Simulation summary

| formula | system | functional | remark | result |
|---|---|---|---|---|
| Ru-site Ag in amorphous Ru70Ta30 | unweighted average over sites | r2SCAN | not checked against measurements; a learned potential made the glass; only 2 sites gave a value; sites were chosen for an easy hop of the host's atom | binding energy to a neighboring Ru vacancy (positive = attractive) 0.25 eV; vacancy-mediated migration barrier into an adjacent Ru vacancy 0.14 eV |
| Ru-site W in amorphous Ru70Ta30 | unweighted average over sites | PBEsol on r²SCAN geometries | not checked against measurements; a learned potential made the glass; some hops don't start from their lowest state; sites were chosen for an easy hop of the host's atom | binding energy to a neighboring Ru vacancy (positive = attractive) 0.19 eV; vacancy-mediated migration barrier into an adjacent Ru vacancy 0.28 eV |
| Ru-site Ir in amorphous Ru50Ta50 | unweighted average over sites | RPBE on r²SCAN geometries | not checked against measurements; a learned potential made the glass; only 2 sites gave a value; sites were chosen for an easy hop of the host's atom | binding energy to a neighboring Ru vacancy (positive = attractive) 0.06 eV; vacancy-mediated migration barrier into an adjacent Ru vacancy 0.82 eV |
| Ru-site Al in amorphous Ru37Ta37N26 | unweighted average over sites | r2SCAN | not checked against measurements; a learned potential made the glass; only 1 site gave a value; sites were chosen for an easy hop of the host's atom | binding energy to a neighboring Ru vacancy (positive = attractive) 0.50 eV; vacancy-mediated migration barrier into an adjacent Ru vacancy 1.71 eV; E_a(vacancy hop) − E_a(Ru self-hop), from barrier difference minus vacancy binding -0.88 eV |
| Mo on Ru's site in amorphous Ru46W28N26 | mean over sites | r2SCAN | not checked against measurements; a learned potential made the glass; only 1 site gave a value; sites were chosen for an easy hop of the host's atom | binding energy to a neighboring Ru vacancy (positive = attractive) 0.06 eV; E_a(vacancy hop) − E_a(Ru self-hop), from barrier difference minus vacancy binding -0.69 eV |
| Ru-site Cu in amorphous Ru50Ta50 | unweighted average over sites | r2SCAN | not checked against measurements; a learned potential made the glass; only 2 sites gave a value; sites were chosen for an easy hop of the host's atom | binding energy to a neighboring Ru vacancy (positive = attractive) -0.19 eV; vacancy-mediated migration barrier into an adjacent Ru vacancy 0.60 eV |